{"formula": "TiMoCu2", "sg": "P4mm", "xc": "rSCAN", "remark": "doubtful: it includes the strain energy of another functional's geometry", "formation energy [eV/atom]": 0.11}
{"formula": "Ga4N", "sg": "P-43m", "xc": "MACE-MPA-0 (machine-learned potential)", "formation energy [eV/atom]": 0.08}
{"formula": "Cu3Rh", "sg": "R-3m", "xc": "DFT (LDA)", "remark": "doubtful: it includes the strain energy of another functional's geometry", "formation energy [eV/atom]": 0.11}
{"formula": "Fe2Co3Cu3", "sg": "P4mm", "xc": "PBE+D2", "remark": "doubtful: it includes the strain energy of another functional's geometry", "formation energy [eV/atom]": 0.10}
{"formula": "PdFe3", "sg": "R-3m", "xc": "WC", "remark": "doubtful: it includes the strain energy of another functional's geometry", "formation energy [eV/atom]": 0.11}
{"formula": "LiSrAlF6", "sg": "P312", "xc": "PET-MAD-S 1.6 (machine-learned potential)", "formation energy [eV/atom]": -3.89}
{"formula": "HfSSe", "sg": "P3m1", "xc": "optB88-vdW", "formation energy [eV/atom]": -1.66}
{"formula": "GeSiC", "sg": "P3m1", "xc": "MACE-MPA-0 (machine-learned potential)", "formation energy [eV/atom]": 0.31}
{"formula": "Sr2SnTiO6", "sg": "Pmm2", "xc": "DFT (r2SCAN)", "formation energy [eV/atom]": -2.98}
{"formula": "Pb8SSe4Te3", "sg": "P3m1", "xc": "DFT (PBE)", "formation energy [eV/atom]": -0.40}
{"formula": "HoFe6Ge6", "sg": "Cmcm", "xc": "DFT (PBE)", "formation energy [eV/atom]": -0.28}
{"formula": "InGaP2", "sg": "R-3m", "xc": "LAK", "remark": "doubtful: it includes the strain energy of another functional's geometry", "formation energy [eV/atom]": 0.03}
{"formula": "MgHf2Nb", "sg": "Pmm2", "xc": "PET-OMAD-S (machine-learned potential)", "formation energy [eV/atom]": 0.18}
{"formula": "ordered Ru2Si0.25Ge0.75", "sg": "P-6m2", "xc": "DFT (PBEsol)", "remark": "doubtful: it includes the strain energy of another functional's geometry", "formation energy [eV/atom]": 0.03}
{"formula": "ordered TiSi0.5Ge1.5", "sg": "Pc", "xc": "DFT (r2SCAN)", "formation energy [eV/atom]": -0.42}
{"formula": "ScNbN2I2", "sg": "P-6m2", "xc": "MACE-MPA-0 (machine-learned potential)", "remark": "doubtful: it relaxed to a cell whose proportions differ from the given one's by over 8%", "formation energy [eV/atom]": -0.54}
{"formula": "BaSrZrPbO6", "sg": "Pmmm", "xc": "SCAN", "remark": "doubtful: it includes the strain energy of another functional's geometry", "formation energy [eV/atom]": -2.77}
{"formula": "TaNbRu2", "sg": "P4/mmm", "xc": "PET-MAD-S 1.6 (machine-learned potential)", "remark": "doubtful: it relaxed to a cell whose proportions differ from the given one's by over 8%", "formation energy [eV/atom]": -0.30}
{"formula": "Ag2Sb", "sg": "P4/nmm", "xc": "DFT (PBEsol)", "formation energy [eV/atom]": 0.02}
{"formula": "Pd5InSn", "sg": "R3m", "xc": "PET-MAD-S 1.6 (machine-learned potential)", "formation energy [eV/atom]": -0.39}
{"formula": "YAgSb2", "sg": "P4/nmm", "xc": "DFT (r2SCAN)", "remark": "doubtful: it includes the strain energy of another functional's geometry", "formation energy [eV/atom]": -0.70}
{"formula": "YScAlN3", "sg": "P3m1", "xc": "DFT (PBE)", "formation energy [eV/atom]": -1.46}
{"formula": "Cd2SiGeAs4", "sg": "I-4", "xc": "DFT (r2SCAN)", "formation energy [eV/atom]": -0.18}
{"formula": "Cu6AlSn", "sg": "Pmm2", "xc": "SevenNet-l3i5 (machine-learned potential)", "formation energy [eV/atom]": -0.10}
{"formula": "Sr2ZrHfO6", "sg": "P4/mmm", "xc": "DFT (r2SCAN)", "remark": "doubtful: it includes the strain energy of another functional's geometry", "formation energy [eV/atom]": -3.66}
{"formula": "Hf2Mo2CN", "sg": "Cmmm", "xc": "PW91", "remark": "doubtful: it includes the strain energy of another functional's geometry", "formation energy [eV/atom]": -0.67}
{"formula": "Ga3As2Sb", "sg": "P3m1", "xc": "DFT (PBE)", "formation energy [eV/atom]": -0.27}
{"formula": "RhIrO4", "sg": "Cmmm", "xc": "DFT (LDA)", "remark": "doubtful: it includes the strain energy of another functional's geometry", "formation energy [eV/atom]": -1.24}
{"formula": "CuBiF4", "sg": "Cmmm", "xc": "DFT (r2SCAN)", "formation energy [eV/atom]": -1.94}
{"formula": "WMo5N6", "sg": "C2/m", "xc": "optB88-vdW", "remark": "doubtful: it includes the strain energy of another functional's geometry", "formation energy [eV/atom]": -0.56}
{"formula": "Mo3Fe3Sn2", "sg": "Amm2", "xc": "MACE-MPA-0 (machine-learned potential)", "formation energy [eV/atom]": 0.19}
{"formula": "ordered CGe2.5Si2.5", "sg": "Pm", "xc": "DFT (PBEsol)", "formation energy [eV/atom]": 0.36}